Fe7Ti6 in #166 by DFT (PBEsol) -> calculated electronic band gap 0.0 eV
Pb3CdSe4 in P4/mmm, -1.5% uniaxial strain along [110] by hybrid DFT (HSE06) -> calculated electronic band gap 0.3 eV
Pb3Mg2S3Se2 in #44, at 2 GPa by r2SCAN+D3(BJ) -> calculated electronic band gap 0.8 eV
Co7Rh in #187, (11-20)-plane biaxial strain: +2.4% by hybrid DFT (HSE06) -> calculated electronic band gap 0.0 eV
CuNiPdY3Si3 in #174, (0001)-plane biaxial strain: -2.4% by HISS -> calculated electronic band gap 0.0 eV
C12H8AgN5O3 in C2 by r2SCAN+D3(BJ) -> calculated electronic band gap 1.9 eV
SnCoMg2 in #194, (0001)-plane biaxial strain: -0.5% by MVS -> calculated electronic band gap 0.0 eV
NiCN2 in #194, constrained to the PbCN2 lattice by mBEEF -> calculated electronic band gap 0.4 eV
CuMnLi14O9 in #143 by hybrid DFT (HSE06) (remark: doubtful) -> calculated electronic band gap 0.3 eV
Rb3KZn2Pb2 in Pm, -2.25% biaxial strain in the (001) plane by hybrid DFT (HSE06) -> calculated electronic band gap 0.6 eV
Ba2ZnUO6 in Fm-3m by LAK -> calculated electronic band gap 2.1 eV
TiTaMoCo in Imm2 by vdW-DF-cx -> calculated electronic band gap 0.0 eV
CaCdPH in P63mc, +2% biaxial strain in the (0001) plane, other dimensions held by DFT-LDA -> calculated electronic band gap 1.0 eV
MnNbTa in #74, ferromagnetically ordered by BEEF-vdW -> calculated electronic band gap 0.0 eV
ZnPtHfMg in #131, (001)-plane biaxial strain: +2.4% by r2SCAN+rVV10 -> calculated electronic band gap 0.0 eV
COS in #160, at 3 GPa by rVV10 -> calculated electronic band gap 4.0 eV
CrUBa2O6 in #225 by PBEsol+U+SOC -> calculated electronic band gap 1.3 eV
Fe8Si in #139, spin polarisation off by HSE12s -> calculated electronic band gap 0.0 eV
CF3I in Cmce, at 0.5 GPa by HISS -> calculated electronic band gap 5.1 eV
CoLaMg2Ba in #123 by N12-SX -> calculated electronic band gap 0.0 eV
Hf2Si in #140, uniaxially strained by +3% along [100], zero transverse strain by OFR2 -> calculated electronic band gap 0.0 eV
C6H2Ga2Cl2O4 in #2 by vdW-DF2 -> calculated electronic band gap 1.3 eV
VS in P63mc, spins parallel by hybrid DFT (HSE06) -> calculated electronic band gap 0.0 eV
ZrTe in #186 by DFT-LDA -> calculated electronic band gap 0.0 eV
Sc5HfN6 in C2/m, -0.5% uniaxial strain along [100] by hybrid DFT (HSE06) -> calculated electronic band gap 0.0 eV
C16H22S8 in P-1 by HSE06+D3(BJ) (remark: doubtful: the cell isn't fully relaxed) -> calculated electronic band gap 1.8 eV
NiFe2Hf3 in #139, I4/mmm atomic arrangement with 56% mixed pairs by hybrid DFT (HSE06) -> calculated electronic band gap 0.0 eV
VPt2Ge in I4/mmm, on the lattice of VNi2Ge by DFT (r2SCAN) -> calculated electronic band gap 0.0 eV
Co4NbTi in #216 by PBEsol+DMFT -> calculated electronic band gap 0.0 eV
B1 YN by DFT (r2SCAN) -> calculated electronic band gap 0.6 eV; vs experimental value: band gap 1.5 eV
Mg3Lu4Ga in P4/mmm, on the lattice of Mg3Y4Ga by DFT (PBEsol) -> calculated electronic band gap 0.0 eV
FeNb5 in #12 by DFT (PBEsol) -> calculated electronic band gap 0.0 eV